| crystal | space group | method | result |
|---|---|---|---|
| HgBiTlTe₃ | Cmcm | r2SCAN+rVV10 | electrons per atom (filled shells, Hg 5d) 9.9; band centre from the valence band top (filled shells, Hg 5d) -6.86 eV; electrons per atom (filled shells, Te 5s) 1.9; band centre from the valence band top (filled shells, Te 5s) -10.54 eV; electrons per atom (filled shells, Te 5p) 4.5; band centre from the valence band top (filled shells, Te 5p) -1.89 eV |
| C₁₃H₂₂O₄ | P1̄ | r2SCAN+rVV10 | electrons per atom (filled shells, C 2p) 2.8; band centre from the valence band top (filled shells, C 2p) -4.33 eV; electrons per atom (filled shells, H 1s) 0.7; band centre from the valence band top (filled shells, H 1s) -4.42 eV; electrons per atom (filled shells, O 2p) 4.5; band centre from the valence band top (filled shells, O 2p) -3.64 eV |
| Cu₂K₂SeS | Amm2 | r2SCAN+rVV10 | electrons per atom (filled shells, K 3p) 6.0; band centre from the valence band top (filled shells, K 3p) -14.11 eV; electrons per atom (filled shells, Cu 3d) 9.7; band centre from the valence band top (filled shells, Cu 3d) -2.28 eV; electrons per atom (filled shells, Se 4p) 5.1; band centre from the valence band top (filled shells, Se 4p) -2.56 eV |
| WV₂Ge₆ | C222 | r2SCAN | electrons per atom (filled shells, Ge 4p) 2.7; band centre from the Fermi level (filled shells, Ge 4p) -4.58 eV |
| Ba4SrBi3O12 | Im-3m | r2SCAN | electrons per atom (filled shells, O 2p) 5.1; band centre from the Fermi level (filled shells, O 2p) -3.51 eV |
| Sc₃YTe₂ | C2/m | r2SCAN+rVV10 | electrons per atom (filled shells, Y 4d) 2.3; electrons per atom (filled shells, Sc 3d) 1.9; band centre from the Fermi level (filled shells, Sc 3d) -1.17 eV; electrons per atom (filled shells, Te 5s) 1.7; band centre from the Fermi level (filled shells, Te 5s) -12.49 eV; electrons per atom (filled shells, Te 5p) 4.6 |
| Zn₃AuPt₂ | P4/mmm | r2SCAN | electrons per atom (filled shells, Pt 5d) 9.3; band centre from the Fermi level (filled shells, Pt 5d) -3.58 eV; electrons per atom (filled shells, Au 5d) 9.8; band centre from the Fermi level (filled shells, Au 5d) -5.24 eV; electrons per atom (filled shells, Zn 3d) 10; band centre from the Fermi level (filled shells, Zn 3d) -7.69 eV |
| NiHoP | P6₃/mmc | r2SCAN | electrons per atom (filled shells, Ho 5d) 2.2; electrons per atom (filled shells, Ni 3d) 8.9; band centre from the Fermi level (filled shells, Ni 3d) -2.11 eV; electrons per atom (filled shells, P 3p) 3.9; band centre from the Fermi level (filled shells, P 3p) -4.00 eV |
| InBi₂Rb₃S₆ | C2/m | r2SCAN+rVV10 | electrons per atom (filled shells, Rb 4p) 6.0; band centre from the valence band top (filled shells, Rb 4p) -10.58 eV; electrons per atom (filled shells, Bi 6s) 2.0; band centre from the valence band top (filled shells, Bi 6s) -9.47 eV; electrons per atom (filled shells, Bi 6p) 2.1; electrons per atom (filled shells, In 5s) 0.9 |
| Ta₂CrTe₆ | C2/m | r2SCAN+rVV10 | electrons per atom (filled shells, Te 5p) 4.2; band centre from the Fermi level (filled shells, Te 5p) -3.04 eV |
| MnRhZn6 | P-6m2 | r2SCAN | electrons per atom (filled shells, Mn 3d) 5.9; band centre from the Fermi level (filled shells, Mn 3d) -3.01 eV; electrons per atom (filled shells, Rh 4d) 8.8; band centre from the Fermi level (filled shells, Rh 4d) -2.53 eV; electrons per atom (filled shells, Zn 3d) 10; band centre from the Fermi level (filled shells, Zn 3d) -7.74 eV |
| TaAm₂ScO₆ | P2₁/c | r2SCAN | electrons per atom (filled shells, Ta 5d) 2.4; band centre from the valence band top (filled shells, Ta 5d) -6.96 eV; electrons per atom (filled shells, O 2p) 4.9; band centre from the valence band top (filled shells, O 2p) -5.72 eV |